Calculated properties

1. CN3Zr4 (space group R-3m, rhombohedral): DFT (r2SCAN) density ρ 7.05 g/cm³, signed distance to the hull of all other phases (positive above) 14 meV atom⁻¹, crystal binding energy relative to isolated atoms 7.31 eV/atom, electronic density of states at the Fermi level N(E_F) 0.29 per eV per atom
2. grossular (Al2Ca3O12Si3): DD-r2SCANH energy by which the lowest direct gap exceeds the band gap with the DD-r2SCANH functional 0.00 eV
3. Ag6Pd (11-20) (space group R-3m, rhombohedral): DFT-PBEsol electron work function 4.60 eV
4. Sc5Te3 (space group P63/mcm, hexagonal): DFT (r2SCAN) formation energy per atom -0.92 eV/atom